Calculated properties

1. SrMg2P2 (P-3m1): r²SCANh magnetic moment 0.00 μB per atom
2. TlTaS3 (Pnma, orthorhombic): r²SCAN magnetic moment 0.00 μB per atom
3. TlBaAg2Te4 (I4mm, tetragonal): r²SCAN+rVV10 magnetic moment 0.00 μB per atom
4. LaCu4AsP2 (P4/nmm): r²SCAN magnetic moment 0.00 μB per atom